Calculated properties

| formula | space group | case | functional | remark | result |
|---|---|---|---|---|---|
| a-InGaZnO4 (6.9 OH/nm²) | - | surface In atom (bonded to 4 O, and to 2 F of the adsorbate; 1.3 Å below the adsorbate-free surface's top heavy atom) beside intact adsorbed WF6, 0.86 nm⁻² coverage | HSE06 ΔSCF on r2SCAN+rVV10 geometries | its lab check passed, but had no case like this; one small patch, and a learned potential made the glass; the surface is metastable, as it has a lower form; its calibration, in a metal, may not carry over; a bond of the surface opens | core-level In 3d5/2 binding energy (from the vacuum level of the adsorbate-free surface, calibrated to one measured line) 449.90 eV |
| reaction Rh(EtCp)(cod)(g) + 9/4 (CH3)3CNH2(g) → Rh(s) + 87/8 C2H4(g) + 9/4 HCN(g) | - | cod: 1,5-cyclooctadiene | optB88-vdW//rev-vdW-DF2 | this method missed its lab check, putting depositions too far uphill | electronic reaction energy 11.31 eV; reaction free energy with each gas at 1 bar (200 °C) 2.23 eV; reaction free energy with each gas at 1 bar (300 °C) 0.55 eV; reaction free energy with each gas at 1 bar (400 °C) -1.11 eV |
| the reaction NiO(CH2CHCH2)* → Ni(CH2CHCH2)* + O* on Ni(111) | - | - | RPBE//rev-vdW-DF2 | this method puts whole depositions too far uphill | reaction energy (each species adsorbed separately) -0.28 eV |
| Ta | Im-3m | randomly placed interstitial O atoms, 3.0 per 100 lattice sites | GGA-PBEsol | - | typical distance from O to the nearest O 4.55 Å; typical distance from O to the nearest Ta 2.02 Å; typical distance from Ta to the nearest Ta 2.80 Å |
| hexagonal InN (indium(III) nitride) | #186 | (10-10) IDB*, 2% in-plane biaxial compression | LDA on r2SCAN geometries | not checked against measurements | fault energy 272 mJ/m² |
| gas-phase ligand exchange Rh(Me-amd)(CO)2 + BH3 → RhH(CO)2 + BH2N(C(CH3)(NCH3))(CH3) | - | Me-amd: N,N'-dimethylacetamidinate | PW6B95-D3(BJ)//ωB97X-D3(BJ) | not checked against measurements | reaction enthalpy at 298 K -27.1 kJ/mol |
| the gas-phase dissociative ionization e⁻ + InCpMe → InMe⁺ + Cp + 2 e⁻ | - | - | r2SCAN-D4//ωB97X-D3(BJ) | not checked against measurements | thermochemical threshold energy at 0 K 8.54 eV |
| borophosphosilicate glass with three B and two P to 14 Si (modelled as Si28B6P4O75) | - | one He atom | r2SCAN+rVV10 | not checked against measurements; the glass is a bond-switching model | barrier to permeation (highest point of the easiest path through the glass, relative to the free gas, median over 5 cells) 0.17 eV; barrier to permeation with zero-point energy (highest point of the easiest path through the glass, relative to the free gas, median over 5 cells) 0.21 eV; barrier to diffusion (highest point of the easiest path through the glass, relative to the lowest site, median over 5 cells) 0.21 eV; barrier to diffusion with zero-point energy (highest point of the easiest path through the glass, relative to the lowest site, median over 5 cells) 0.23 eV |
| Ti-doped polar orthorhombic ZrO2 (Pca2₁) with Ti on 6.25% of cation sites | - | epitaxially strained to the (001) plane of the polar phase at -2% biaxial strain, in its own lowest-energy orientation, single Zr30Ti2O64 SQS | DFT-LDA | not checked against measurements | energy relative to the polar Pca21 film -22.0 meV per formula unit |
| ligand-exchange equilibrium [WO2(OH)2(H2O)2] + H2O2 ⇌ [WO(O2)(OH)2(H2O)2] + H2O in water | - | ligand, in any protonation state: peroxide | ωB97M-V/SMD//B3LYP-D4 with 12 explicit outer waters | not checked against measurements, and ωB97M-V/SMD's mean absolute error on binding constants is 1.8 log units | log10 of the equilibrium constant at 25 °C 3.6; standard Gibbs energy of reaction at 25 °C -20.5 kJ/mol |
| P42/nmc tetragonal ZrO2, Gd on 6.25% of cation sites, compensating O vacancies on 1.56% of O sites | - | epitaxially strained to the (001) plane of the polar phase at +1% biaxial strain, in its own lowest-energy orientation, single Zr30Gd2O63 SQS | r2SCAN+rVV10 | - | density 6.060 g/cm³; effective polar phonon frequency 175 cm-1 |
| amorphous HfO2 between Ti3AlC(001) electrodes | - | Ti atom (bonded to 1 O at 2.00 Å, 1 C at 2.09 Å and 4 Al at 2.74 to 3.05 Å; in the electrode's outer plane) in a stack | PBEsol ΔSCF on r2SCAN geometries | atoms' shifts narrowly missed their lab check; one small model of the interface; the stack's own moments are left out | core-level Ti 2p3/2 binding energy (from the Fermi level, calibrated to one measured line) 454.60 eV; core-level Ti 2p binding-energy shift (relative to the mean line inside the electrode) -0.02 eV; initial-state part of the Ti 2p shift (relative to the mean line inside the electrode) 0.10 eV; final-state (screening) part of the Ti 2p shift (relative to the mean line inside the electrode) -0.12 eV |
| alpha-quartz silicon dioxide | #154 | boron in an interstitial position (B_i), energetically preferred configuration in each charge state | HSE06 hybrid DFT | not checked against measurements | relaxation volume (charge -1, Fermi level at the valence band top) 27.4 Å³; relaxation volume (charge -1, Fermi level at the conduction band bottom) 10.6 Å³; slope of the formation energy with tensile biaxial strain in the (001) plane (charge -1, Fermi level at the valence band top) -123 meV/%; slope of the formation energy with tensile strain under uniaxial stress along [100] (charge -1, Fermi level at the valence band top, minimum over orientations) -90 meV/%; slope of the formation energy with tensile strain under uniaxial stress along [100] (charge -1, Fermi level at the valence band top, maximum over orientations) -35 meV/% |
| gas-phase dissociative ionization e⁻ + GaMe3(NCMe) → GaMe3 + MeCN⁺ + 2 e⁻ | - | NCMe: acetonitrile | PBE0-D3(BJ)//ωB97X-D3(BJ) | not checked against measurements | thermochemical threshold energy at 0 K 12.21 eV |
| a shorted capacitor of wurtzite Al0.67Sc0.33N (0001) between Pt(111) electrodes | - | 8 cation planes thick, ordered alloy with zigzag chains of the rarer cation, fcc Pt strained to fit the film, abrupt single-domain model, with 1/3 N removed for each outermost cation at its top interface, polarized toward the top interface, planes counted from the interface that the polarization points away from | r2SCAN+rVV10 | not checked against measurements | out-of-plane polar cation-anion offset in cation plane 7 0.45 Å |
| gaseous V(NH2)2 | - | name: diamidovanadium | binary-encounter-Bethe (BEB) theory on Hartree-Fock orbitals with an ωB97M-V threshold | not checked against measurements; Hartree-Fock's electronic state may differ from DFT's | electron-impact ionization rate coefficient (Maxwellian electrons, kT = 2 eV) 4.8e-16 m³/s; electron-impact ionization rate coefficient (Maxwellian electrons, kT = 3 eV) 2.9e-15 m³/s; electron-impact ionization rate coefficient (Maxwellian electrons, kT = 5 eV) 1.6e-14 m³/s; electron-impact ionization rate coefficient (Maxwellian electrons, kT = 10 eV) 7e-14 m³/s |